Simulation summary

platinum (Fm-3m), solute element Co at the (111)-oriented free surface, unreconstructed, with the B step (close-packed, with a triangular microfacet), on the vicinal (332) surface with terraces 12.8 Å wide, one Co per 8.3 Å of step, with Co as an adatom on the terrace, in an fcc hollow; RPBE on rescaled PBEsol geometries; Co site moment, m(Co): 2.2 μ_B